DFT results

| Formula | Space group | System | Theory | Electron affinity [eV] |
|---|---|---|---|---|
| Au2SrSiSe4 (010) | I222 | 11.6 Å thick | DFT (PBEsol) | 3.95 |
| Cs2Se (010) | Fdd2 | 19.2 Å thick | r2SCAN meta-GGA | 0.57 |